DFT results

NaLi5MgTe4 [Cmcm] was studied in r2SCAN+rVV10, where its volume per atom equals 26.5 Å³ per atom.

Within HSE06+D3, Sb2Se3 [#166] is found to have a calculated band-gap energy of 0.00 eV. Measurements on Sb2Se3 (phase not stated) find a band gap of 1.2 eV (direct, approximate value).

Rh2Pd2HgGa3 [P4/mmm] was studied in r2SCAN, where its volume per atom equals 14.8 Å³ per atom.

Pt3In5 [#166] was studied in r2SCAN, where its theoretical density equals 11.54 g/cm3, its energy above the lowest-energy combination of other phases equals 34 meV/atom, its cohesive energy equals 4.21 eV per atom and its DOS at EF equals 0.36 per eV per atom.